Computed values

NH3* → NH2* + H* on acac-precovered Mo(110) (2.3 acac/nm²), 1.75 nm² cell, acac: acetylacetonate; harmonic transition-state theory on RPBE//rev-vdW-DF2 (remark: the layer rearranges into a lower form than its reference; the layer has a lower arrangement that the search missed); log10 of the backward rate constant in s⁻¹ (300 °C, per site at unit coverages) 1.5